Simulation summary

formula; space group; functional; result
K3Ag2F7; Ccce; DFT (r2SCAN); "mean atoms-in-molecules (AIM) basin volume for K 20.3 Å³; mean atoms-in-molecules (AIM) basin volume for Ag 14.0 Å³; mean atoms-in-molecules (AIM) basin volume for F 15.8 Å³"
La6Ag3Ga; P21/m; DFT (r2SCAN); "mean atoms-in-molecules (AIM) basin volume for La 27.5 Å³; mean atoms-in-molecules (AIM) basin volume for Ag 31.8 Å³; mean atoms-in-molecules (AIM) basin volume for Ga 34.7 Å³"
Rb5O2Br; Cmcm; r2SCAN+rVV10; "mean atoms-in-molecules (AIM) basin volume for Rb 30.0 Å³; mean atoms-in-molecules (AIM) basin volume for O 22.0 Å³; mean atoms-in-molecules (AIM) basin volume for Br 46.9 Å³"
Ca2Mg5Au3; Cmc21; DFT (r2SCAN); "mean atoms-in-molecules (AIM) basin volume for Ca 15.0 Å³; mean atoms-in-molecules (AIM) basin volume for Mg 10.2 Å³; mean atoms-in-molecules (AIM) basin volume for Au 47.9 Å³"
FrInPb; P4/nmm; DFT (r2SCAN); "mean atoms-in-molecules (AIM) basin volume for Fr 49.6 Å³; mean atoms-in-molecules (AIM) basin volume for In 30.5 Å³; mean atoms-in-molecules (AIM) basin volume for Pb 44.6 Å³"
Cu2FeTi3(PO4)6; P1; r2SCAN+U; "mean atoms-in-molecules (AIM) basin volume for Cu 13.0 Å³; mean atoms-in-molecules (AIM) basin volume for Fe 7.5 Å³; mean atoms-in-molecules (AIM) basin volume for Ti 6.7 Å³; mean atoms-in-molecules (AIM) basin volume for P 2.8 Å³; mean atoms-in-molecules (AIM) basin volume for O 15.3 Å³"
Ag2WTe4O12; C2/c; DFT (r2SCAN); "mean atoms-in-molecules (AIM) basin volume for Ag 18.2 Å³; mean atoms-in-molecules (AIM) basin volume for W 9.1 Å³; mean atoms-in-molecules (AIM) basin volume for Te 17.2 Å³; mean atoms-in-molecules (AIM) basin volume for O 13.9 Å³"
Hf6FeGe2; P-62m; DFT (r2SCAN); "mean atoms-in-molecules (AIM) basin volume for Hf 16.9 Å³; mean atoms-in-molecules (AIM) basin volume for Fe 21.0 Å³; mean atoms-in-molecules (AIM) basin volume for Ge 24.6 Å³"
Fr4AuI3; Cmmm; r2SCAN+rVV10; "mean atoms-in-molecules (AIM) basin volume for Fr 47.3 Å³; mean atoms-in-molecules (AIM) basin volume for Au 53.8 Å³; mean atoms-in-molecules (AIM) basin volume for I 62.9 Å³"
CaPd2Si3; C2/m; DFT (r2SCAN); "mean atoms-in-molecules (AIM) basin volume for Ca 13.0 Å³; mean atoms-in-molecules (AIM) basin volume for Pd 20.0 Å³; mean atoms-in-molecules (AIM) basin volume for Si 15.9 Å³"
AuIn5S8; F-43m; DFT (r2SCAN); "mean atoms-in-molecules (AIM) basin volume for Au 26.1 Å³; mean atoms-in-molecules (AIM) basin volume for In 16.1 Å³; mean atoms-in-molecules (AIM) basin volume for S 26.6 Å³"
Sr2Ni3CuSb4; P-4m2; DFT (r2SCAN); "mean atoms-in-molecules (AIM) basin volume for Sr 18.6 Å³; mean atoms-in-molecules (AIM) basin volume for Ni 16.4 Å³; mean atoms-in-molecules (AIM) basin volume for Cu 16.0 Å³; mean atoms-in-molecules (AIM) basin volume for Sb 26.9 Å³"
Mn6BP; C2; DFT (r2SCAN); "mean atoms-in-molecules (AIM) basin volume for Mn 11.2 Å³; mean atoms-in-molecules (AIM) basin volume for B 10.7 Å³; mean atoms-in-molecules (AIM) basin volume for P 15.1 Å³"
Na2Cl3F6; C2/c; DFT (r2SCAN); "mean atoms-in-molecules (AIM) basin volume for Na 8.4 Å³; mean atoms-in-molecules (AIM) basin volume for Cl 22.8 Å³; mean atoms-in-molecules (AIM) basin volume for F 16.0 Å³"
Tl2MoO4; C2; DFT (r2SCAN); "mean atoms-in-molecules (AIM) basin volume for Tl 29.2 Å³; mean atoms-in-molecules (AIM) basin volume for Mo 11.1 Å³; mean atoms-in-molecules (AIM) basin volume for O 16.8 Å³"
CuP4; P21/c; DFT (r2SCAN); "mean atoms-in-molecules (AIM) basin volume for Cu 12.3 Å³; mean atoms-in-molecules (AIM) basin volume for P 17.9 Å³"
La3ZnAl3Ge2; P-62m; DFT (r2SCAN); "mean atoms-in-molecules (AIM) basin volume for La 23.1 Å³; mean atoms-in-molecules (AIM) basin volume for Zn 21.2 Å³; mean atoms-in-molecules (AIM) basin volume for Al 19.5 Å³; mean atoms-in-molecules (AIM) basin volume for Ge 29.0 Å³"
Ga17Al12; I-43m; DFT (r2SCAN); "mean atoms-in-molecules (AIM) basin volume for Ga 19.3 Å³; mean atoms-in-molecules (AIM) basin volume for Al 14.5 Å³"
UHBrCl; R3m; r2SCAN+rVV10; "mean atoms-in-molecules (AIM) basin volume for U 20.1 Å³; mean atoms-in-molecules (AIM) basin volume for H 7.3 Å³; mean atoms-in-molecules (AIM) basin volume for Br 33.7 Å³; mean atoms-in-molecules (AIM) basin volume for Cl 29.4 Å³"
YScZr2; Amm2; DFT (r2SCAN); "mean atoms-in-molecules (AIM) basin volume for Y 20.4 Å³; mean atoms-in-molecules (AIM) basin volume for Sc 16.0 Å³; mean atoms-in-molecules (AIM) basin volume for Zr 33.4 Å³"
SbO(PO4); C2/c; DFT (r2SCAN); "mean atoms-in-molecules (AIM) basin volume for Sb 8.6 Å³; mean atoms-in-molecules (AIM) basin volume for P 2.7 Å³; mean atoms-in-molecules (AIM) basin volume for O 15.1 Å³"
Sc4Pt2Ga; R-3m; DFT (r2SCAN); "mean atoms-in-molecules (AIM) basin volume for Sc 11.8 Å³; mean atoms-in-molecules (AIM) basin volume for Pt 35.1 Å³; mean atoms-in-molecules (AIM) basin volume for Ga 21.1 Å³"
Cs3As2Br9; P-3m1; r2SCAN+rVV10; "mean atoms-in-molecules (AIM) basin volume for Cs 37.4 Å³; mean atoms-in-molecules (AIM) basin volume for As 15.9 Å³; mean atoms-in-molecules (AIM) basin volume for Br 36.4 Å³"
LuAgSn; P-62m; DFT (r2SCAN); "mean atoms-in-molecules (AIM) basin volume for Lu 16.7 Å³; mean atoms-in-molecules (AIM) basin volume for Ag 22.1 Å³; mean atoms-in-molecules (AIM) basin volume for Sn 28.7 Å³"
C12H8AgF6N6P; P-1; r2SCAN+rVV10; "mean atoms-in-molecules (AIM) basin volume for Ag 21.1 Å³; mean atoms-in-molecules (AIM) basin volume for C 9.7 Å³; mean atoms-in-molecules (AIM) basin volume for P 2.1 Å³; mean atoms-in-molecules (AIM) basin volume for N 12.9 Å³; mean atoms-in-molecules (AIM) basin volume for H 6.1 Å³; mean atoms-in-molecules (AIM) basin volume for F 14.1 Å³"
CsHIBr; Pm; r2SCAN+rVV10; "mean atoms-in-molecules (AIM) basin volume for Cs 39.7 Å³; mean atoms-in-molecules (AIM) basin volume for H 4.6 Å³; mean atoms-in-molecules (AIM) basin volume for I 55.9 Å³; mean atoms-in-molecules (AIM) basin volume for Br 42.4 Å³"
Tl5S2I; I4/mcm; r2SCAN+rVV10; "mean atoms-in-molecules (AIM) basin volume for Tl 29.6 Å³; mean atoms-in-molecules (AIM) basin volume for S 27.8 Å³; mean atoms-in-molecules (AIM) basin volume for I 40.9 Å³"
PbGeTe2; R-3m; r2SCAN+rVV10; "mean atoms-in-molecules (AIM) basin volume for Pb 27.4 Å³; mean atoms-in-molecules (AIM) basin volume for Ge 20.5 Å³; mean atoms-in-molecules (AIM) basin volume for Te 36.2 Å³"
AgBi(CO3)2; C2/c; DFT (r2SCAN); "mean atoms-in-molecules (AIM) basin volume for Ag 21.6 Å³; mean atoms-in-molecules (AIM) basin volume for Bi 17.1 Å³; mean atoms-in-molecules (AIM) basin volume for C 3.1 Å³; mean atoms-in-molecules (AIM) basin volume for O 14.4 Å³"
Y6GaSe5; C2/m; DFT (r2SCAN); "mean atoms-in-molecules (AIM) basin volume for Y 16.3 Å³; mean atoms-in-molecules (AIM) basin volume for Ga 34.0 Å³; mean atoms-in-molecules (AIM) basin volume for Se 32.2 Å³"
ordered PdIn0.5Ga2.5; Immm; DFT (r2SCAN); "mean atoms-in-molecules (AIM) basin volume for Pd 19.3 Å³; mean atoms-in-molecules (AIM) basin volume for In 20.6 Å³; mean atoms-in-molecules (AIM) basin volume for Ga 16.1 Å³"
V2Co9Pd; P4/mmm; DFT (r2SCAN); "mean atoms-in-molecules (AIM) basin volume for V 9.3 Å³; mean atoms-in-molecules (AIM) basin volume for Co 11.5 Å³; mean atoms-in-molecules (AIM) basin volume for Pd 14.9 Å³"